First-principles data

Within r2SCAN, a vacancy on the O site at the (0001) I1 SF in ZnO (zinc(II) oxide) (P6_3mc) (charge 0) (remark: not checked against measurements) is found to have a segregation energy at the site closest to the fault plane (negative = bound) of -0.014 eV.
Within r2SCAN+rVV10//rev-vdW-DF2, SiF2N(CH3)2* on Si-terminated t-WSi2(112) (remark: the same calculation in rev-vdW-DF2 missed its lab check) is found to have an E_f vs. CH4(g), NH3(g), SiH4(g), HF(g) and H2(g) of -3.01 eV.
the gas-phase electron-impact dissociative ionization PdO(OH) + e⁻ → OH⁺ + PdO + 2e⁻ was studied in PBE0-D3(BJ)//ωB97X-D3(BJ) (remark: not checked against measurements), where its thermodynamic threshold energy at 0 K equals 15.70 eV.
Within detailed balance with unit sticking on optB88-vdW//rev-vdW-DF2, RhF4_ads on rhodium (111) (remark: the same calculation in rev-vdW-DF2 missed its lab check on binding energies) is found to have a log10 of the desorption rate constant in s⁻¹ at 200 °C of -25.5, a log10 of the desorption rate constant in s⁻¹ at 300 °C of -18.0 and a log10 of the desorption rate constant in s⁻¹ at 400 °C of -12.8.
Within PBEsol, tetragonal P42/nmc HfO2 with Si substituting 6.25% of the cations (clamped to the polar phase's (111) plane at 0% biaxial strain, in its own lowest orientation, one quasi-random Hf30Si2O64 cell) (remark: not checked against measurements; the tetragonal cell is distorted, and is tetragonal only on average) is found to have a shortest edge length of the pseudo-cubic unit cell of 5.049 angstrom, an intermediate axis length of the pseudocubic unit cell of 5.068 angstrom and a largest pseudocubic lattice parameter of 5.206 angstrom.
Within RPBE//r2SCAN+rVV10, the reaction HCl(g) → HCl(surface, split or whole) on HCl/MgO(100) (11.4 molecules nm⁻² adsorbed on the clean surface) (1.41 nm² cell) (remark: not checked against measurements; a rebuilt layer, which a real surface needn't reach) is found to have an average reaction energy from zero to this coverage of -0.71 eV and a mean reaction energy between 8.5 nm⁻² and this coverage of -0.28 eV.
gaseous RuH(PF3)2⁻ (singlet, anion of: hydridobis(trifluorophosphine)ruthenium) was studied in ωB97X-D3(BJ), where its ruthenium–hydrogen distance equals 1.566 angstrom, its Ru–P interatomic distance (central atom to ligand) equals 2.092 angstrom, its H–Ru–P valence angle equals 84 degrees and its angle P-Ru-P equals 117 degrees.
O vacancy in the vicinity of the a-In3GaZn2O8/a-HfO2 interface (0.4 Å into the amorphous HfO2 from interface 1, at a site bonded to 2 Hf + 1 In + 1 Zn) was studied in r2SCAN (remark: one site in one model; shallow levels aren't counted; includes a wider rearrangement of the stack; a lower structure may be missing), where its thermodynamically stable charge state for all Fermi levels in the gap of amorphous In3GaZn2O8 equals 2 e.
Within HSE06-D3//r2SCAN+rVV10, adsorption structure of SiCl2 on bare, non-hydroxylated α-Al2O3(0001) (coverage 0.73 per nm², reacted: split into Si (on O) and 2 × Cl (on Al), 2 Si-Cl bonds opened) (remark: not checked against measurements) is found to have a reactive adsorption energy from the gas (negative if exothermic) of -4.34 eV.
The reaction N-H* + HfCp(NMe2)3 → N-Hf(C5H5)(NMe2)2* + HNMe2 (HfCp(NMe2)3 = (cyclopentadienyl)tris(dimethylamido)hafnium) at a full inhibitor layer of butylamine (bound by BuNH2 → C4H11N*; 1.7 per nm²), less one molecule per cell, on amorphous Si3N4 with 4.3 NH2 and 4.3 NH per nm² (1.16 nm² cell, gas at 10 Pa) was studied in transition-state theory on HSE06-D3(BJ)//r2SCAN+rVV10 (remark: not checked against measurements; its edge-sharing tetrahedra may be unusually reactive; one patch of a glass that a learned potential made; the slab has a lower form; with estimated vibrations), where its log10 of the first-order rate constant for reaction of the adsorbed species, in s⁻¹, at 250 °C equals 1.6.
An O atom (bonded to 2 Ga and 1 Zn at 1.86 to 1.94 Å) in amorphous InGaZnO4 with a low mass density of 5.53 g cm⁻³ (defect-free, quenched sample 5) was studied in r2SCAN with semicore states (remark: such values missed their lab check; a learned potential made the glass), where its ¹⁷O QCC (C_Q) equals 5.75 MHz.
an isolated Cr⁰–Te⁰ atom pair (lowest electronic state found, spin-unrestricted) was studied in scalar-relativistic LDA (remark: unlike r2SCAN's), where its excess of α over β electrons at an interatomic distance of 1.6 Å equals 2.
Within PBEsol ΔSCF on r2SCAN+rVV10 geometries, a C atom (in C4F5; bonded to 2 C, and to Si of the surface) of reacted hexafluorobutadiene (split into C4F5 (on Si) and F (on Si)) on Si(100)-(2×1) with one OH and one H coadsorbed on each dimer in a non-alternating arrangement along the row (coverage 0.85 per nm²) (remark: its lab check passed, but had no case like this; other products may be lower) is found to have an EB(C 1s) (adsorbate-free surface E_vac = 0, calibrated to one experimental line) of 289.42 eV.
Within ωB97M-V//ωB97X-D3(BJ), gaseous TaOF3 (name: trifluorooxotantalum) (remark: not checked against measurements) is found to have a vertical ionization potential of 12.70 eV, an AIE of 11.81 eV, an adiabatic electron affinity (AEA) of 0.96 eV and a vertical detachment energy of the anion of 2.34 eV.
gaseous CoO2 (name: cobalt dioxide) was studied in r2SCAN-D4//ωB97X-D3(BJ) (remark: not checked against measurements; the double hybrid and the other functionals disagree; lacks the spin-orbit correction), where its vertical detachment energy of the anion equals 3.14 eV.
Within r2SCAN-D4//ωB97X-D3(BJ), the gas-phase dissociative electron attachment e⁻ + InH(OiPr) → In(OiPr)⁻ + H (remark: not checked against measurements) is found to have a thermodynamic threshold energy at 0 K of 0.69 eV.